Simulation summary

## Ga6 In2 S1 Se7 in P3m1, +1% biaxial strain in the (0001) plane, other dimensions held
r2SCAN+D3(BJ) results
remark: without LO-TO splitting
top zone-centre optical mode: 312 cm^-1

## Al2 Cu1 Ta1 in P4/mmm
PBEsol results
computed energy gap: 0.00 eV

## Ag2 Hg1 Se2 Si1 Te2 in Fmm2
PBEsol results
cell volume per atom: 27.8 Å3/atom

## Al2 Co1 Y1 in Cmcm
AM05 results
cell volume per atom: 17.2 Å3/atom

## Ca1 Hg3 La2 in P4/mmm
r2SCAN results
DOS within ~0.2 eV of EF: 0.907 states/eV per atom

## Al3 Ga1 In2 P6 in P31m
SevenNet-l3i5 (machine-learned potential) results
elastic modulus C44: 30.75 GPa
polycrystalline Poisson's ratio ν (Hill average): 0.272
Vickers hardness (empirical model): 5.607 GPa
longitudinal sound speed in the polycrystalline material: 5.847 km/s
polycrystalline transverse sound velocity: 3.271 km/s
Debye temperature from elastic wave velocities: 383.6 K

## Ga1 W2 in I4/mcm
HSE12s results
cell volume per atom: 15.1 Å3/atom

## As1 Cu1 O4 Pb1 in P1̄, -1.5% biaxial strain in the (001) plane
PBEsol results
lowest zone-center optical phonon frequency (negative if imaginary): 52.94 cm^-1
mean electronic dielectric constant ε∞: 4.879
long-wavelength index of refraction (isotropic average): 2.209

## Ge2 Pb5 S5 Se2 in R3m
PBEsol results
cell volume per atom: 24.5 Å3/atom

## HfPtNiGa in F-43m
PET-OMat-S (machine-learned potential) results
remark: without LO-TO splitting
top zone-centre optical mode: 156 cm^-1

## As2 Ba1 Cu1 Sr1 in Cmc2₁, +4.5% shear strain between [001] and [010]
PBEsol results
remark: without LO-TO splitting
top zone-centre optical mode: 211 cm^-1

## Ta4C2SiGe in P-6m2
LDA results
E_f: -0.58 eV/atom

## As1 B3 P1 Sb1 in Imm2
vdW-DF results
reciprocal of the direction-averaged inverse hole effective mass: 0.243 m0
polycrystalline shear modulus in the Voigt-Reuss-Hill approximation: 108.3 GPa
E_Hill: 245.8 GPa
polycrystalline Poisson's ratio ν (Hill average): 0.135
Vickers hardness (empirical model): 16.35 GPa

## Rb1 Rh1 S2 in R3̄m
SevenNet-0 (machine-learned potential) results
elastic modulus C44: 24.67 GPa
polycrystalline Poisson's ratio ν (Hill average): 0.291
longitudinal sound speed in the polycrystalline material: 4.341 km/s
polycrystalline transverse sound velocity: 2.355 km/s
Debye temperature from elastic wave velocities: 279.1 K

## O3 Sr1 Ti1 in P2₁/m, +1.5% uniaxial strain along [001]
PBEsol results
lowest zone-center optical phonon frequency (negative if imaginary): 60.85 cm^-1
mean electronic dielectric constant ε∞: 3.581
long-wavelength index of refraction (isotropic average): 1.892
observed: unstrained O3 Sr1 Ti1 (Pm-3m): electronic permittivity = 6.1 (refractive index squared), refractive index = 2.2907 (at 1400 nm)

## Zr3O in R-3c
BEEF-vdW results
DOS within ~0.2 eV of EF: 0.445 states/eV per atom